{"formula": "bare Ta(110)", "case": "Cl atom (in ClSi; bonded to Si) of reacted SiCl4 (split into ClSi (on Ta) and 3 × Cl (on Ta)), coverage 0.81 per nm²", "xc": "r²SCAN ΔSCF on r²SCAN+rVV10 geometries", "remark": "not checked against measurements; other products may be lower", "core-level Cl 2p3/2 binding-energy shift (relative to Cl bonded to Si in gaseous SiCl4, after adding the adsorbate-free surface's work function) [eV]": -2.95, "initial-state part of the Cl 2p3/2 shift (relative to Cl bonded to Si in gaseous SiCl4, after adding the adsorbate-free surface's work function) [eV]": -0.44, "final-state (screening) part of the Cl 2p3/2 shift (relative to Cl bonded to Si in gaseous SiCl4, after adding the adsorbate-free surface's work function) [eV]": -2.51}
{"formula": "reaction SiH3CH3* → CH3* + SiH3* on Si-terminated IrSi(011) (axes b < a < c) precovered with 5.1 F per nm²", "case": "lateral cell area: 1.57 nm²", "xc": "RPBE//rev-vdW-DF2", "remark": "the barrier may be too high, as the path starts above the reactants' lowest state; the surface itself rearranges; the layer rearranges into a higher form than its reference, and a lower one may exist", "reverse activation barrier from the separately adsorbed products [eV]": 3.58, "energy of the transition state relative to the gas-phase reactant [eV]": 3.34}
{"formula": "ditungsten carbide", "sg": "P-31m", "case": "bismuth atom occupying a carbon lattice site, most favorable crystallographically distinct site, rich conditions limited only by the pure elements or spontaneous vacancies, no other intermetallics or compounds included", "xc": "RPBE on r²SCAN geometries", "remark": "not checked against measurements", "solution energy (W-rich, Bi from bulk Bi) [eV]": 9.19, "solution energy (C-rich, Bi from bulk Bi) [eV]": 9.29}
{"formula": "interstitial Y in amorphous SiOCN containing 11% H", "case": "+1 charge state, average over supercells", "xc": "HSE06 on r²SCAN geometries", "remark": "not checked against measurements; the glass is a bond-switching model; an electronic state is unsure; a lower path may be missing", "barrier to migrate 10 Å from its lowest site [eV]": 3.37}
{"formula": "InP (110) surface, otherwise clean", "case": "reaction SH* → S* + H* (decomposition of an adsorbed fragment; the group's H moves to a surface P atom that is three or more bonds from its site, and its S atom bonds to a surface In atom that is two bonds from its site) at two bonded surface atoms (In-SH and P-H), lateral cell area of 1.47 nm²", "xc": "transition-state theory on HSE06-D3(BJ)//r²SCAN+rVV10", "remark": "r2SCAN+rVV10 missed its lab check on barriers", "log10 of the rate constant of crossing the barrier in s⁻¹ (from the start of the path, 400 °C)": 7.4, "log10 of the rate constant of crossing the barrier in s⁻¹ (from the start of the path, 550 °C)": 8.1, "log10 of the rate constant of crossing the barrier in s⁻¹ (from the start of the path, 700 °C)": 8.7}
{"formula": "hydroxylated monoclinic HfO2(001), with 7.6 bridging OH per nm², then modified (added HF: 0.9 per nm²)", "case": "recoil ejection of HfF from the surface, outward-normal kick to HfF (6× Hf-O surface bonds, Hf at −1.90 Å relative to the highest atom), 1.06 nm² cell area, 0 K, one trajectory, 18.02 eV recoil, fragment comprising the kicked atoms and ligands that remained bound to them, less any that dissociated", "xc": "r²SCAN molecular dynamics", "remark": "may be off, as the trajectory didn't conserve energy well", "rise of the departing fragment (at 13.3 fs) [Å]": 0.55, "rise of the departing fragment (at 25.3 fs) [Å]": 1.01, "rise of the departing fragment (at 40.3 fs) [Å]": 1.54, "rise of the departing fragment (at 55.3 fs) [Å]": 2.01, "rise of the departing fragment (at 73.3 fs) [Å]": 2.52, "rise of the departing fragment (at 93.53 fs) [Å]": 3.02}
{"formula": "a single Rh adatom at an A step (with a square microfacet) of Ag(111)", "xc": "transition-state theory on PBEsol with r²SCAN+rVV10's prefactor", "remark": "the same calculation in r2SCAN+rVV10 missed its lab check on barriers; the adatom is metastable, as it's lower once it enters or rearranges the surface; only a scale, as the barrier is under 3 kT", "rate per path of hopping on the terrace (250 °C) [s⁻¹]": 1.4e+11, "rate per path of hopping on the terrace (400 °C) [s⁻¹]": 2.3e+11}
{"formula": "the gas-phase reaction TiCl4 + Si(CH3)(OSiH3)3 → Ti(CH3)Cl3 + SiCl(OSiH3)3", "case": "second reactant: a molecular model of a methyl; surface modeled: a low-k organosilicate", "xc": "ωB97M-V//ωB97X-D3(BJ)", "remark": "not checked against measurements", "Gibbs energy of reaction at 200 °C and 1 bar [kJ/mol]": 42.9, "Gibbs energy of reaction at 300 °C and 1 bar [kJ/mol]": 40.6, "Gibbs energy of reaction at 400 °C and 1 bar [kJ/mol]": 38.3}
{"formula": "ordered Ga0.25Al0.75P", "sg": "P-43m", "case": "rhenium atom occupying an aluminum lattice site, chemically ordered alloy", "xc": "DD-RSH-CAM", "zero phonon line (electron capture at charge +1) [eV]": 1.53, "relaxation energy (electron capture at charge +1) [eV]": 0.11, "emission peak if radiative (electron capture at charge +1) [eV]": 1.41, "emission width at 300 K (electron capture at charge +1) [eV]": 0.18}
{"formula": "gaseous SnCl3(OPh)", "case": "name: trichloro(phenoxo)tin", "xc": "G0W0@ωB97X-D3(BJ)//ωB97X-D3(BJ)", "binding energy of occupied level 1 (counted from the highest, with levels of like energy grouped) [eV]": 8.9}
{"formula": "Si–N bond cleavage in the silicon nitride cluster model Si(NHSiH3)2(NH2)-NH2 by HF with HCl in aqueous solution", "case": "associative route in 1 M pre-associated etchant with 3 extra explicit solvent waters", "xc": "ωB97M-V/C-PCM//B3LYP-D4", "remark": "this method missed its lab check", "Gibbs energy of the reactant complex relative to the separated reactants (25 °C) [kJ/mol]": -29.3, "Gibbs energy of the first transition state relative to the separated reactants (Si-F forms, 25 °C) [kJ/mol]": -10.4, "Gibbs energy of the intermediate relative to the separated reactants (adduct, 25 °C) [kJ/mol]": -121.2, "Gibbs energy of the second transition state relative to the separated reactants (Si-N breaks, 25 °C) [kJ/mol]": -66.3, "Gibbs energy of the product complex relative to the separated reactants (25 °C) [kJ/mol]": -163.6}
{"formula": "abstraction reaction Br + Rh(Me-amd)(CO)2 → HBr + Rh(CH3NC(CH3)NCH2)(CO)2 (gas phase)", "case": "Me-amd: N,N'-dimethylacetamidinate", "xc": "ωB97X-D3(BJ)", "C-H distance (reacting bond in the first reactant) [Å]": 1.10, "C-H Mayer bond order (reacting bond in the first reactant)": 0.96, "Hirshfeld charge on the Rh in the first reactant [e]": 0.22, "Hirshfeld charge on the C at the reaction site in the first reactant [e]": -0.07}
{"formula": "SrHfO3 (perovskite) with 2 K_Sr and 1 O-site vacancy per 8 f.u.", "case": "unstressed, most stable arrangement identified, Pm space group, pseudo-cubic notation with a ≤ b ≤ c", "xc": "DFT-PBEsol", "remark": "not checked against measurements; includes local shifts around the defects", "mean polar displacement of Hf along a [Å]": 0.012, "mean polar displacement of Hf along b [Å]": 0.007, "mean polar displacement of Hf along c [Å]": 0.000, "ionic polarization from formal charges [μC/cm²]": 2.7}
{"formula": "alpha-beryllium oxide", "case": "oxygen divacancy, charge -2, atom: O with 3 Be at 1.55 Å, 2.9 Å from the defect", "xc": "DFT-r2SCAN", "remark": "leaves out electrons in basins with no nucleus", "Bader charge of O (ground state) [e]": -1.72, "change in the Bader charge of O (from the perfect crystal) [e]": 0.00}
{"formula": "Ti", "sg": "P63/mmc", "case": "free-standing 5.1 nm thick (0001) film, 22 atomic layers, 300 K, current along [1-100]", "xc": "DFT-r2SCAN", "remark": "not checked against measurements; magnetic here, unlike the bulk, perhaps spuriously; functionals differ widely on its moments", "ballistic conductance per width [G₀/nm]": 37.9, "ballistic conductance per cross-sectional area [×10¹⁵ S/m²]": 0.576, "ratio to the bulk's ballistic conductance per area": 0.968, "ratio to the bulk's conductivity (at the same constant relaxation time)": 0.898, "share of the ballistic conductance in the better-conducting spin channel [%]": 50}
{"formula": "H-covered Ge(001)-2×1", "case": "neutral Te atom on Ge's site, lateral cell area of 1.28 nm²", "xc": "r²SCAN+rVV10", "remark": "includes a rearrangement of the surface", "mean length of the Te atom's bonds to the host (in the top atomic layer) [Å]": 2.61, "mean length of the Te atom's bonds to the host (in the third atomic layer (under a dimer row)) [Å]": 2.65}